DFT results

Calculations on B3N3H2 [P21/m] with r2SCAN+rVV10 yield a ρ of 1.84 g/cm^3 and an E_coh per atom of 5.73 eV atom⁻¹.
Calculations on titanium tantalum tungsten nitride (TiTa2W2N3) [I4/mmm] with r2SCAN meta-GGA yield a ρ of 14.49 g/cm^3, a formation energy with respect to competing phases of 95 meV/atom, an E_coh per atom of 7.43 eV atom⁻¹ and a density of states at the Fermi level of 0.23 per eV per atom.
Calculations on Cs2PbCdBr3Cl3 [R3] with r2SCAN+rVV10 yield a ρ of 4.55 g/cm^3, a formation energy with respect to competing phases of 25 meV/atom and an E_coh per atom of 3.09 eV atom⁻¹.
With r2SCAN+rVV10, we obtain for calcium magnesium tin sulfide (CaMgSn2S4) [R3m] a ρ of 4.00 g/cm^3 and an E_coh per atom of 4.12 eV atom⁻¹.
Calculations on lithium beryllium phosphide (LiBeP) [P6_3mc] with r2SCAN+rVV10 yield a ρ of 2.18 g/cm^3 and an E_coh per atom of 3.64 eV atom⁻¹. In the lab, LiBeP (anti-PbFCl type, P4/nmm) shows a density of 1.98 g/cm³.
With r2SCAN meta-GGA, we obtain for BO [P21/c] a ρ of 2.12 g/cm^3 and an E_coh per atom of 6.35 eV atom⁻¹.
Calculations on In4PH4I5 [P2] with r2SCAN+rVV10 yield a ρ of 4.76 g/cm^3 and an E_coh per atom of 2.51 eV atom⁻¹.
With r2SCAN meta-GGA, we obtain for cubic Ag3PO4 a ρ of 6.38 g/cm^3, a formation energy with respect to competing phases of 12 meV/atom and an E_coh per atom of 4.14 eV atom⁻¹. Experimentally, it has a density of 6.37 g/cm³.
With r2SCAN meta-GGA, we obtain for Zr2CN [R-3m] a ρ of 6.88 g/cm^3, a formation energy with respect to competing phases of 7 meV/atom, an E_coh per atom of 7.46 eV atom⁻¹ and a density of states at the Fermi level of 0.25 per eV per atom.
With r2SCAN meta-GGA, we obtain for LiMnIr6 intermetallic [Pmmm] a ρ of 18.39 g/cm^3, a formation energy with respect to competing phases of 107 meV/atom, an E_coh per atom of 6.06 eV atom⁻¹ and a density of states at the Fermi level of 0.84 per eV per atom.
Calculations on MgZnAsBr [P-3m1] with r2SCAN meta-GGA yield a ρ of 4.46 g/cm^3, a formation energy with respect to competing phases of 16 meV/atom and an E_coh per atom of 2.74 eV atom⁻¹.
With r2SCAN meta-GGA, we obtain for manganese titanium oxide (MnTi2O6) [Pnnm] a ρ of 4.54 g/cm^3, a formation energy with respect to competing phases of 16 meV/atom and an E_coh per atom of 6.15 eV atom⁻¹.
Calculations on GeSi4C5 [Imm2] with r2SCAN meta-GGA yield a ρ of 3.83 g/cm^3, a formation energy with respect to competing phases of 78 meV/atom and an E_coh per atom of 6.22 eV atom⁻¹.
Calculations on molybdenum oxide (MoO3) [Pc] with r2SCAN+U yield a ρ of 4.48 g/cm^3 and a formation energy with respect to competing phases of 5 meV/atom. In the lab, MoO3 (Pnma) shows a density of 4.696 g/cm³ (299 K).
Calculations on ordered Mn2Ga0.5Al2.5 [C2/m] with r2SCAN meta-GGA yield a ρ of 4.66 g/cm^3, a formation energy with respect to competing phases of 67 meV/atom, an E_coh per atom of 3.58 eV atom⁻¹ and a density of states at the Fermi level of 0.42 per eV per atom.
With r2SCAN meta-GGA, we obtain for iron boride (FeB4) [P4_2/nmc] a ρ of 4.91 g/cm^3, a formation energy with respect to competing phases of 163 meV/atom and an E_coh per atom of 5.83 eV atom⁻¹.
Calculations on magnesium zinc arsenide (Mg2ZnAs2) [Fdd2] with r2SCAN+rVV10 yield a ρ of 4.20 g/cm^3, a formation energy with respect to competing phases of 63 meV/atom and an E_coh per atom of 2.83 eV atom⁻¹.
With r2SCAN+rVV10, we obtain for Bi2Ge3Te6 [R-3m] a ρ of 7.01 g/cm^3, a formation energy with respect to competing phases of 43 meV/atom and an E_coh per atom of 3.07 eV atom⁻¹. Measurements on it find a density of 7.111 g/cm³ (trigonal, X-ray density).
Calculations on Y3Te2Se [P-3m1] with r2SCAN meta-GGA yield a ρ of 6.06 g/cm^3, a formation energy with respect to competing phases of 56 meV/atom, an E_coh per atom of 4.91 eV atom⁻¹ and a density of states at the Fermi level of 0.61 per eV per atom.
With r2SCAN+rVV10, we obtain for TlSbTeO6 [Imma] a ρ of 7.00 g/cm^3, a formation energy with respect to competing phases of -54 meV/atom and an E_coh per atom of 4.06 eV atom⁻¹.
With r2SCAN meta-GGA, we obtain for Ge2As2S7 [Pna2_1] a ρ of 2.36 g/cm^3, a formation energy with respect to competing phases of 8 meV/atom and an E_coh per atom of 3.39 eV atom⁻¹.
Calculations on HfGeTe [P4/nmm] with r2SCAN+rVV10 yield a ρ of 9.17 g/cm^3, a formation energy with respect to competing phases of -33 meV/atom, an E_coh per atom of 5.20 eV atom⁻¹ and a density of states at the Fermi level of 0.19 per eV per atom. In the lab, it shows a density of 9.88 g/cm³ (tetragonal, X-ray density).
Calculations on LaBN2 [Cmc2_1] with r2SCAN+rVV10 yield a ρ of 5.54 g/cm^3, a formation energy with respect to competing phases of 63 meV/atom and an E_coh per atom of 6.59 eV atom⁻¹.
Calculations on palladium bromide (PdBr2) [Pnnm] with r2SCAN meta-GGA yield a ρ of 4.97 g/cm^3, a formation energy with respect to competing phases of 24 meV/atom and an E_coh per atom of 2.66 eV atom⁻¹. In experiments on PdBr2 (P21/c), the density is 5.17 g/cm³ (289 K) and the cohesive energy is 2.47 eV per atom (heats of formation).
Calculations on Sr2HfSi2O8 [R-3m] with r2SCAN+rVV10 yield a ρ of 5.74 g/cm^3, a formation energy with respect to competing phases of 230 meV/atom and an E_coh per atom of 6.51 eV atom⁻¹.
With r2SCAN meta-GGA, we obtain for cinnabar HgTe [P3_121] a ρ of 8.33 g/cm^3, a formation energy with respect to competing phases of 35 meV/atom and an E_coh per atom of 1.53 eV atom⁻¹. As measured, HgTe (F-43m) has a cohesive energy of 1.65 eV per atom. As measured, HgTe (zincblende, F-43m) has a density of 8.07 g/cm³.
With r2SCAN meta-GGA, we obtain for CaGa2AlON3 [P6_3mc] a ρ of 4.65 g/cm^3, a formation energy with respect to competing phases of 68 meV/atom and an E_coh per atom of 5.03 eV atom⁻¹.
With r2SCAN meta-GGA, we obtain for lithium magnesium zinc arsenide (Li5MgZnAs3) [Cm] a ρ of 3.41 g/cm^3, a formation energy with respect to competing phases of 11 meV/atom and an E_coh per atom of 2.74 eV atom⁻¹.
Calculations on NaAuGe2Cl6 [Pa-3] with r2SCAN meta-GGA yield a ρ of 3.37 g/cm^3, a formation energy with respect to competing phases of 13 meV/atom and an E_coh per atom of 3.10 eV atom⁻¹.
With r2SCAN+rVV10, we obtain for In4Ge4O13F [F-43m] a ρ of 6.88 g/cm^3, a formation energy with respect to competing phases of 111 meV/atom, an E_coh per atom of 4.79 eV atom⁻¹ and a density of states at the Fermi level of 0.07 per eV per atom.
Calculations on rhodium tungsten oxide (Rh2WO6) [P4_2/mnm] with r2SCAN+U yield a ρ of 8.30 g/cm^3 and a formation energy with respect to competing phases of -3 meV/atom.
With r2SCAN meta-GGA, we obtain for aluminum tin oxide (Al2SnO5) [Cm] a ρ of 4.32 g/cm^3 and an E_coh per atom of 5.73 eV atom⁻¹.